Computed values

Within LAK + Boltzmann transport with a constant mean free path, Be12 Pd1 (space group I4/mmm, no. 139) (r2SCAN structure) (remark: not checked against measurements) is found to have a transverse orbital magnetoresistance Δρ/ρ at Bλ = 100 T nm (averaged over three axes) of 1.5 %, a transverse orbital magnetoresistance Δρ/ρ at Bλ = 1000 T nm (averaged over three axes) of 46 %, an orbital Δρ_∥/ρ_0 averaged over three axes at Bℓ = 100 T·nm of 0.37 % and an orbital Δρ_∥/ρ_0 averaged over three axes at Bℓ = 1000 T·nm of 7.8 %.
Within DFT-r2SCAN, an O atom (bonded to 2 Ga and 1 Zn; to 2 Ga and 2 Zn without the defect; 2.93 Å from the defect) at interstitial H (charge +1; as a hydroxyl; nearest metals Zn at 2.6 Å, Zn at 2.6 Å, In at 2.8 Å, In at 2.9 Å and Ga at 3.2 Å) in amorphous InGaZnO4 of low density (5.24 g/cm³) (remark: such values missed their lab check; a learned potential made the glass) is found to have a ¹⁷O quadrupole coupling C_Q (eQV_zz/h) of 5.79 MHz and an EFG asymmetry parameter η of 0.55.
Within r2SCAN+rVV10//rev-vdW-DF2, the reaction Ru(C2H5)Cp(CO)2* + O* → Ru(cyclo[CCHCHCHCH])(C2H5)(CO)2* + OH* on Ru(0001) (remark: this method puts whole depositions too far uphill; a ligand is bound by another atom than usual) is found to have a reaction energy relative to isolated adsorbed species, without coadsorbate interactions of -0.94 eV.
Within harmonic transition-state theory on rev-vdW-DF2, the reaction Al(C2H5)* → Al* + C2H5* on Al-terminated θ-CuAl2(001) (remark: this method missed its lab check on barriers) is found to have a log10 k_fwd (s⁻¹) at 200 °C of 8.9, a log10 k_fwd (s⁻¹) at 300 °C of 9.4, a log10 k_fwd (s⁻¹) at 400 °C of 9.8 and a lg(k_rev/s⁻¹) at 300 °C, site-normalised, unit coverages of 7.9.
The F–As complex (F_{i}–As_{Si}) in low quartz (silicon(IV) oxide) (charge -1, spin 1/2, about C1 symmetry, nucleus: F with 1 As at 1.84 Å, part of the defect, 1.84 Å from the atom with the most spin) was studied in r2SCAN on HSE06 geometries (remark: this charge is never the stable one), where its net unpaired spin inside the atomic Voronoi polyhedron equals 0.085 electrons.
A neutral C atom on P's site in clean GaP(001)-(2×4) in the mixed-dimer model (2.36 nm² cell) was studied in r2SCAN+rVV10 (remark: includes a rearrangement of the surface), where its average length of the bonds to the host lattice formed by carbon in the topmost atomic plane equals 2.00 Å.
*BH2Cl → *BHCl + *H over Rh(211) was studied in optB88-vdW//rev-vdW-DF2 (remark: the same calculation in rev-vdW-DF2 missed its lab check), where its forward activation barrier from the adsorbed reactant equals 0.06 eV and its transition-state energy relative to the gas-phase reactant equals -2.27 eV.
Within DFT-PBEsol, the band of the symmetric Mo-O stretch of O bonded to Mo (one mode per cell) at the reacting site after the step O-H* + MoO2Cl2 → O-MoO2Cl* + HCl on Ge(100)-(2×1) surface made up of H–Ge–Ge–OH dimers with all OH groups on one side of the row (1.3 nm² cell) (remark: not checked against measurements; the product may have lower forms; rough, from few k-points) is found to have a total in-plane IR intensity per cell (both components added) of 280 km/mol.
Within LDA on r2SCAN+rVV10 geometries, a short-circuited NiSi2(001)/ZrO2(001)/NiSi2(001) capacitor with a ferroelectric Pca2_1 film and Si-terminated electrodes (8 cation planes thick, fluorite-type NiSi2 strained to fit the film, abrupt single-domain model, polarization counted from cubic fluorite) (remark: the same calculation in HSE06 missed its lab check; the electrode is strained by up to 5.8%; an electrode reconstructed) is found to have a Schottky barrier for electrons Φ_Bn (P away from the contact) of 0.91 eV, an electron barrier Φ_e at the interface with positive bound polarization charge of 0.87 eV, a Φ_p (P pointing away from the interface) of 2.86 eV and a φ_Bp at the interface where P points from the film into the electrode of 2.90 eV.
The reaction O-MoO2Cl* + H2O → O-MoO2(OH)* + HCl (co-reactant's ligand exchange; following O-H* + MoO2Cl2 → O-MoO2Cl* + HCl; the grafted Mo is bonded to two O of the surface) on hydroxylated monoclinic HfO2(-111) with 2.3 terminal and 2.3 bridging OH/nm² (1.31 nm² cell) was studied in r2SCAN+rVV10, where its TS distance between the H and Cl atoms that become bonded equals 1.68 Å, its TS distance between the Mo and O atoms that become bonded equals 2.07 Å, its d(O–H) at the TS (bond cleaved) equals 1.10 Å, its d(Mo–Cl) at the TS (bond cleaved) equals 3.20 Å and its lower limit of the transition-state imaginary frequency equals 155 cm-1.
O⁻ production by DEA to gas-phase MoO2F with MoOF as the neutral fragment was studied in B2GP-PLYP-D3(BJ)//ωB97X-D3(BJ) (remark: not checked against measurements), where its thermochemical reaction threshold ΔE(0 K) equals 5.10 eV.
Within r2SCAN+rVV10 on rescaled r2SCAN geometries, one hydrogen atom captured by a single vacancy in molybdenum (space group Im-3m, no. 229) (remark: not checked against measurements) is found to have a log10 of the vacancy concentration per host atom required to trap 50% of the H at 100 °C of -16.5, a log10 of the vacancy concentration per host atom required to trap 50% of the H at 400 °C of -9.6 and a log10 of the vacancy concentration per host atom required to trap 50% of the H at 800 °C of -6.4.